Simulation summary

H2AlCoO4 in Cm by RPA@r2SCAN → mixing enthalpy with respect to Cmc21 HCoO2 and Cmc21 HAlO2 6.463 meV/atom